First-principles data

Crystal & Space group & Case & Method & Result \\
\hline
CsCl-type HfRu & - & - & r2SCAN meta-GGA & bulk modulus B 209 GPa \\
Sc₂B₃C & Fmmm, no. 69 & (021) surface & r2SCAN meta-GGA & surface energy per unit area 2.36 J m⁻² \\
MoSeS & Pmma, no. 51 & - & r2SCAN meta-GGA & ΔEf -0.86 eV atom⁻¹ \\
BaScIr & P4/nmm, no. 129 & - & r2SCAN meta-GGA & modulus of rigidity (G) 16 GPa; Young's modulus E 38 GPa \\
CsK₃Si₂As₄ & C2/m, no. 12 & - & r2SCAN+rVV10 & total magnetic moment per atom 0.00 μB per atom \\
SnF₂ & Pbcn, no. 60 & - & DD-RSH-CAM with spin-orbit coupling & computed VBM–CBM gap 5.53 eV \\
Ir₂As & Fm-3m, no. 225 & - & r2SCAN+rVV10 & total magnetic moment per atom 0.00 μB per atom \\
LiMgAlS3 & Cc & - & r2SCAN meta-GGA & modulus of rigidity (G) 22 GPa; Young's modulus E 59 GPa \\
Mn3Rh4PdAgIn3 & P21 & (001) surface & r2SCAN meta-GGA & E_vac − EF 4.56 eV \\
Ta3GaC2 & P63/mmc & - & r2SCAN meta-GGA & ΔEf -0.64 eV atom⁻¹ \\
ScTaAl2 & I4/mmm & - & r2SCAN meta-GGA & spin polarization of the current (negative for minority spin) 0.00 %; lowest plasma frequency ωp along any direction 3.86 eV; max. eigenvalue of the ωp tensor 4.12 eV; ρλ product 13.3 10⁻¹⁶ Ω m²; resistivity × electron MFP, best axis 13.0 10⁻¹⁶ Ω m²; ρ × λ (worst-case axis) 14.2 10⁻¹⁶ Ω m² \\
V₂MoRu & Fm-3m, no. 225 & (211) surface & r2SCAN+rVV10 & E_vac − EF 4.12 eV \\
IrPd₁₁Au₄Sn₁₀Sb₆ & P-3m1, no. 164 & (10-10) surface & the study of adsorption in HSE06+D4 (starting from r2SCAN's structures) & ΔE_ads of H (HSE06-D4) -0.38 eV \\
IrSi₂ & P4/mbm, no. 127 & - & r2SCAN meta-GGA & theoretical density 9.23 g cm⁻³; atomization energy per atom 5.99 eV atom⁻¹; density of states at the Fermi energy 0.36 per eV per atom \\
Nb2Sb3S4 & P21/m & - & r2SCAN+D3 & ΔEf -0.80 eV atom⁻¹ \\
Zn₄GaAlAs₂Se₄ & Pm, no. 6 & - & r2SCAN meta-GGA & hydrogenic acceptor ionization energy EA 95.3 meV; acceptor Bohr radius 6.4 Å; hydrogenic donor ionization energy ED 15.6 meV; hydrogenic donor radius 44.8 Å; static dielectric constant for point-charge screening 10.3 \\
ilmenite-type ZnMnO₃ & - & (0001) surface, on: cation & r2SCAN meta-GGA & ΔE_ads(H₂O) at a metal/metalloid cation site -0.83 eV; ΔE_ads(NH₃) at a metal/metalloid cation site -1.10 eV; H₂O adsorption energy minus NH₃ adsorption energy on a metal/metalloid cation 0.27 eV \\
Ti6C5O & P4/mmm & - & GGA-PBEsol & bulk modulus B 263 GPa \\
Rb₃Ca₂F₇ & I4/mmm, no. 139 & - & r2SCAN meta-GGA & ion-clamped dielectric constant (r²SCAN) 2.06 \\
Ca4HfN4 & P-1 & - & HSE06 hybrid DFT & computed VBM–CBM gap 2.15 eV \\
GeSi7C8 & P63mc & - & HSE06 hybrid DFT & computed VBM–CBM gap 3.06 eV \\
TlCu₆Pd₂₅S₁₄ & Cm, no. 8 & - & r2SCAN meta-GGA & theoretical density 8.54 g cm⁻³; formation energy with respect to competing phases 37 meV atom⁻¹; atomization energy per atom 3.98 eV atom⁻¹; density of states at the Fermi energy 0.32 per eV per atom \\
Sc₃IrO₇ & C222₁, no. 20 & - & HSE06 hybrid DFT & computed minimum direct band gap 1.60 eV; computed fundamental gap including spin–orbit effects 1.51 eV \\
BiCu2SbSe2S2 & Pmn21 & (103) surface & r2SCAN+D4 & surface energy per unit area 0.43 J m⁻² \\